{"formula": "tetragonal MoCrW", "sg": "P-4m2, #115", "xc": "PBEsol", "V/N [Å³/atom]": 14.6}
{"formula": "rhombohedral Zr₂Mo₂CrC₅", "sg": "R3m, #160", "xc": "HSE06", "electronic density of states near the Fermi level (within about 0.2 eV) [states/eV per atom]": 0.158, "spin polarisation of the electronic states near the Fermi level [%]": -12.77, "maximum spin magnetic moment on a single atom [μ_B]": 2.463}